crystal; symmetry; method; KR (300 K, MLIP) [GPa]; experimental value
Li₄MnRh₆P₆; Im-3m, cubic; a learned potential, Reuss's bound at 300 K, on a structure that the potential relaxed and DFT didn't; 106.4; -
K₄CaMg₃F₁₂; Im-3m, cubic; a learned potential, Reuss's bound at 300 K, on a structure that the potential relaxed and DFT didn't; 67.3; -
Ti₅Ga₃H; P6₃/mcm, hexagonal; a learned potential, Reuss's bound at 300 K, on a structure that the potential relaxed and DFT didn't; 120.6; -
Y₃Au₃Bi₂Sb₂; I2₁3, cubic; a learned potential, Reuss's bound at 300 K, on a structure that the potential relaxed and DFT didn't; 86.1; -
Nb₂BN; Cmcm, orthorhombic; PET-OMAD, Reuss's bound at 300 K (on a structure that the potential relaxed and DFT didn't); 257; -
HoCoPd₆; Fm-3m, cubic; a learned potential, Reuss's bound at 300 K, on a structure that the potential relaxed and DFT didn't; 150.9; -
MgNiN; P4₂/mmc, tetragonal; a learned potential, Reuss's bound at 300 K, on a structure that the potential relaxed and DFT didn't; 107.9; -
Eu₃MgSi₂O₈; C2/c, monoclinic; a learned potential, Reuss's bound at 300 K, on a structure that the potential relaxed and DFT didn't; 108.2; -
Cr₂Ni₃B₄; Immm, orthorhombic; a learned potential, Reuss's bound at 300 K, on a structure that the potential relaxed and DFT didn't; 228.7; -
Na₂ZnSiSe₄; I-42m, tetragonal; PET-OMAD, Reuss's bound at 300 K (on a structure that the potential relaxed and DFT didn't); 26; -
V₅B₃C; Cmcm, orthorhombic; a learned potential, Reuss's bound at 300 K, on a structure that the potential relaxed and DFT didn't; 244.5; -
HfTi2O3; P-62m; PET-OMAD, Reuss's bound at 300 K (on a structure that the potential relaxed and DFT didn't); 199; -
ScNbSnB₂; P3m1, trigonal; a learned potential, Reuss's bound at 300 K, on a structure that the potential relaxed and DFT didn't; 153.5; -
lanthanum hexaboride (LaB₆); Pm-3m, cubic; PET-OMat, Reuss's bound at 300 K (on a structure that the potential relaxed and DFT didn't); 173; bulk modulus 164 GPa (CaB6 type)
Li4MgRh6Sb6; Im-3m; a learned potential, Reuss's bound at 300 K, on a structure that the potential relaxed and DFT didn't; 82.6; -
delta-Ni₅Ga₃; -; a learned potential, Reuss's bound at 300 K, on a structure that the potential relaxed and DFT didn't; 160; -
TcSiP; C2/m, monoclinic; PET-OMAD, Reuss's bound at 300 K (on a structure that the potential relaxed and DFT didn't); 176; -
HoPd₆Ge₃; P-6m2, hexagonal; a learned potential, Reuss's bound at 300 K, on a structure that the potential relaxed and DFT didn't; 137.2; -
Nd₄ON₃; Pm-3m, cubic; a learned potential, Reuss's bound at 300 K, on a structure that the potential relaxed and DFT didn't; 146.7; -
CaLaAlO₄; I4mm, tetragonal; PET-MAD, Reuss's bound at 300 K (on a structure that the potential relaxed and DFT didn't); 144; -
LiCaPt; P-62m; PET-OMAD, Reuss's bound at 300 K (on a structure that the potential relaxed and DFT didn't); 57; -
LuCu2Ga; Fm-3m; a learned potential, Reuss's bound at 300 K, on a structure that the potential relaxed and DFT didn't; 100.3; -